SnSi5 (I-4m2), Bi_Sn defect, 1 in 5 by MACE-MPA-0 (machine-learned potential) -> substitution energy 0.82 eV
BaPtSb3 (Fmm2) by DFT-PBE -> cell length a 7.471 angstrom, unit cell dimension b 7.482 angstrom, cell length c 10.23 angstrom, density 8.103 g/cc, mean NN distance 2.910 angstrom, average distance from Ba to its 18 nearest neighbors 3.824 angstrom
ThAgPO(100) surface (P4/nmm), 7.9 Å film by DFT-PBEsol -> E_surf 1.50 J/m^2
TaMoS3Se (P3m1), Bi_S defect (site 1 of 3), 1 in 12 by rev-vdW-DF2 -> mean density of states in a window of roughly ±0.4 eV centred on EF 0.301 states/eV per atom